Calculated properties

Heusler Co₂FeSi (1 1 0), film 4.0 angstroms in thickness; PBE; work function: 4.7 eV
hexagonal TiB₂ (11-20), film 9.1 angstroms in thickness; LDA; work function: 4.7 eV; vs observed: TiB2 (P6/mmm): work function 3.95 eV (probably effective work function, thermionic emission)
Si₂CGe (11-20) (space group P3m1), film 8.7 angstroms in thickness; PBE; work function: 4.3 eV
SrNi₂Ge₂ (1 0 1) (space group I4/mmm), film 11.5 angstroms in thickness; r²SCAN+rVV10; work function: 4.5 eV
CuO (space group P42/mmc), (101) surface, 10.1 Å film; PBEsol; work function: 5.4 eV; vs observed: CuO (C2/c): work function 5.34 eV (photoelectric threshold of semiconductor, surface possibly not fully clean)
Al3Ag (space group Pm-3m), (111) surface, 4.7 Å film; RPBE+D3; work function: 4.1 eV
W2Co2BP (space group Pmn21), (010) surface, 17.5 Å film; PBEsol; work function: 5.0 eV
ordered PtS₀.₅Te₀.₅ (space group R3m), two-dimensional crystal, 4-layer; PBE+D3(BJ) (remark: doubtful); work function: 4.6 eV
W, (110)-oriented film, thickness: approx. 9 Å; LDA; work function: 5.1 eV
B2 AgCd (1 1 0), film 7.0 angstroms in thickness; PBEsol (remark: doubtful); work function: 4.4 eV
YVS₆ (space group Pm), two-dimensional crystal, 1L; LDA (remark: doubtful); work function: 6.0 eV
L11 PtPd (11-20) (space group R-3m), film 8.4 angstroms in thickness; LDA; work function: 5.3 eV
B2 CoAl (1 1 0), film 16.2 angstroms in thickness; PBE; work function: 4.9 eV
TiPdSi₂ (0 1 0) (space group P2₁/m), film 7.0 angstroms in thickness; PBEsol; work function: 4.5 eV
AgO₄I (0 0 1) (space group I4₁/a), film 11.7 angstroms in thickness; PBE (remark: doubtful); work function: 7.1 eV
HfTiGe₂Si₂ (1 0 0) (space group C2), film 6.6 angstroms in thickness; PBE; work function: 4.1 eV
WTe₂, Sb_Te in a sheet, 7.14% Sb-doped, at an in-plane biaxial strain of +1%; HSE06 (remark: doubtful); work function: 5.0 eV
VCrPt₄ (1 0 0) (space group C2/m), film 12.6 angstroms in thickness; PBE (remark: not the ground state); work function: 5.0 eV
FeSi-type PtGa (0 0 1), film 7.5 angstroms in thickness; PBE; work function: 4.6 eV
Si₃C, (11-20)-oriented film, approximately 8 Å thick, with Sn on the outermost Si sites; r2SCAN; work function: 4.2 eV
hcp Ag (11-20) (space group P6₃/mmc), film 5.9 angstroms in thickness; PBE; work function: 4.2 eV; vs observed: Ag (phase not stated): work function 4.3 eV (vacuum work function)
BiSb (space group P21/m), (010) surface, 9.0 Å film; PBE; work function: 4.1 eV
NiCu₆, (001)-oriented film, ~8 Å thick ({311} of the parent cubic lattice); PBEsol; work function: 4.7 eV
PdAs2 (space group Pa-3), (001) surface, 8.9 Å film; LDA; work function: 5.1 eV
beta-FeB (0 0 1) (space group Pnma), film 4.0 angstroms in thickness; r2SCAN; work function: 4.7 eV; vs observed: FeB (Pnma): work function 3.6 eV
B20 NiSi (space group P213), (001) surface, 9.0 Å film; LDA; work function: 4.9 eV; vs observed: NiSi (Pnma): work function 4.82 eV
TiIrO₄ (1 0 0) (space group Cmmm), film 6.4 angstroms in thickness; PBE; work function: 5.6 eV
Ca₂CuO₂Br₂ (space group I4/mmm), two-dimensional crystal, 2-layer; r²SCAN+D3(BJ); work function: 5.5 eV
SnSTe (space group P3m1), two-dimensional crystal, 2-layer; r²SCAN+rVV10; work function: 5.0 eV
α-ZrSi (1 0 0) (space group Pnma), film 6.9 angstroms in thickness; PBEsol; work function: 2.8 eV
Nb₂Mo₃ (1 1 0) (space group I4/mmm), film 4.5 angstroms in thickness; r2SCAN; work function: 4.4 eV
hcp Cu (0001) (space group P6₃/mmc), film 6.2 angstroms in thickness; optB88-vdW; work function: 5.0 eV; vs observed: Cu (Fm-3m): work function 4.7 eV (approximate value, photoelectric)